Calculated properties

Mg4La2PtCd (Amm2) was studied in PBEsol, where its electronic density of states near the Fermi level (within about 0.2 eV) equals 0.641 states/eV per atom, its modulus of rigidity (Hill average) equals 24.19 GPa, its E$_{VRH}$ equals 62.99 GPa, its ν (Hill average) equals 0.302, its longitudinal wave velocity of the polycrystalline aggregate equals 3.821 km s⁻¹ and its transverse wave speed c$_{T}$ in a polycrystalline solid equals 2.035 km s⁻¹.
YTi$_{2}$N$_{3}$ (I4/mmm) (-1% (001) biaxial strain) was studied in LDA (remark: doubtful: the average over energy may be far from the value at the Fermi level itself, and can even change the other way), where its electronic density of states near the Fermi level (within about 0.2 eV) equals 0.408 states/eV per atom.
NbCu2Al (P4/mmm) was studied in LDA (VWN)+SOC (remark: doubtful), where its electronic density of states near the Fermi level (within about 0.2 eV) equals 0.548 states/eV per atom and its average electron speed at the Fermi level equals 5.337 10⁵ m/s.
Hg$_{3}$PbTe$_{4}$ (Pm$\bar{3}$m) was studied in PBEsol, where its electronic density of states near the Fermi level (within about 0.2 eV) equals 0.498 states/eV per atom.
La$_{2}$MnIr$_{4}$As$_{3}$ (P$\bar{4}$m2) was studied in HSE06 (remark: not the ground state), where its electronic density of states near the Fermi level (within about 0.2 eV) equals 0.308 states/eV per atom, its degree of spin polarisation around E$_{F}$ equals -13.34 % and its maximum spin magnetic moment on a single atom equals 3.880 μ_B.
BaCuO$_{2}$ (P4/nmm) was studied in PBEsol, where its electronic density of states near the Fermi level (within about 0.2 eV) equals 0.623 states/eV per atom, its degree of spin polarisation around E$_{F}$ equals -5.67 % and its maximum spin magnetic moment on a single atom equals 0.066 μ_B.
Within r²SCAN, Ti$_{6}$Ga$_{2}$C (Fm$\bar{3}$m) is found to have an electronic density of states near the Fermi level (within about 0.2 eV) of 1.016 states/eV per atom, a degree of spin polarisation around E$_{F}$ of -22.83 % and a maximum spin magnetic moment on a single atom of 0.366 μ_B.
Within PBEsol, La3RuPb (Pm-3m) (on the lattice of La3RuSn) is found to have an electronic density of states near the Fermi level (within about 0.2 eV) of 0.599 states/eV per atom, a modulus of rigidity (Hill average) of 27.88 GPa, an E$_{VRH}$ of 72.46 GPa, a C11 of 105.4 GPa, a C12 of 37.65 GPa and a C44 of 24.46 GPa.